First-principles data

binary-encounter-Bethe (BEB) theory on Hartree-Fock orbitals with an ωB97M-V threshold gives gaseous WO2(OMe) (name: methoxodioxotungsten) (remark: not checked against measurements; Hartree-Fock's electronic state may differ from DFT's) a maximum total ionisation cross section by electron impact of 10.4 Å² and an electron ionization (EI) cross-section peak energy of 92 eV.
ωB97M(2)//PBE0-D3(BJ) gives the gas-phase reaction HfF4(OH2) → HfF4 + H2O (remark: not checked against measurements) a bond dissociation enthalpy (BDE) at 298 K of 73.2 kJ mol⁻¹.
rev-vdW-DF2 gives a 5-layer stack of GaSe in AbbA CaaC AbbA CaaC AbbA stacking (sites lettered from the bottom, anions in capitals) (remark: not checked against measurements) a lattice constant (fixed at the monolayer value) of 3.783 angstrom, a binding energy per pair of adjacent layers of 15.65 meV/Å^2, a potential step (top vacuum minus bottom vacuum) of 0.0 mV and a vertical electric polarisation P_2D (upwards taken as positive) of 0.000 pC/m.
r2SCAN+rVV10 predicts that the reaction Ta(NMe2)5 → Ta(NMe2)4* + NMe2* (Ta(NMe2)5 = pentakis(dimethylamido)tantalum) at a full inhibitor layer of (dimethylamino)trimethylsilane (bound by SiMe3(NMe2) → SiC5H14N* + ½ H2; 1.9 per nm²) on Ru (0001), bare (1.57 nm² cell) (remark: not checked against measurements; the inhibitors move aside, over an unknown barrier) has a ΔE$_{TS}$ (vs. separated reactants) of 1.92 eV, an E$_{TS}$ − E$_{IS}$, with the adsorbed state as initial state (IS) of 2.56 eV and a ΔE$_{TS}$ = E$_{TS}$(with inhibitor) − E$_{TS}$(without inhibitor), best site on each surface of 4.24 eV.
r2SCAN+rVV10 on r2SCAN geometries gives an extra In atom in fluorosilicate glass (SiOF) with 7% F (charge +3, Fermi level at mid-gap, mean over cells' lowest sites) (remark: not checked against measurements; the glass is a bond-switching model) a solution energy relative to bulk In of 7.04 eV and a dissolution energy with respect to a free In atom of 4.39 eV.
LAK on r2SCAN geometries gives an O atom (bonded to 2 In and 1 Zn; 2.71 Å from the defect) at interstitial H (charge -1; as a hydroxyl; nearest metals Zn at 2.5 Å, In at 2.7 Å, Ga at 2.9 Å, In at 3.0 Å and In at 3.0 Å) in amorphous InGaZnO4 (cooled at 270 K/ps) (remark: such values missed their lab check; a learned potential made the glass; it may ionize in a larger cell; metals trap two of the electrons, and in HSE06 such forms are almost never as stable as charge +1) a ¹⁷O C_Q of 4.84 MHz.
HSE06 predicts that monoclinic Ca$_{2}$Pt$_{2}$In in C2/c (r2SCAN structure, axes b < c < a) has a ρλ (constant λ, from direction-averaged σ) of 32.8 ×10⁻¹⁶ Ω m².
transition-state theory on rev-vdW-DF2//r2SCAN+rVV10 gives Mo(CO)6 adsorbed on a full inhibitor layer of 1,2,4-triazole (bound by triazole → C2H3N3*; 2.7 per nm²) on W (110), bare (1.48 nm² cell, gas at 10 Pa) (remark: not checked against measurements; with estimated vibrations) a log10 of the fractional coverage of physisorbed or chemisorbed intact molecules in equilibrium with the gas at 250 °C, not counting reactions of -8.8.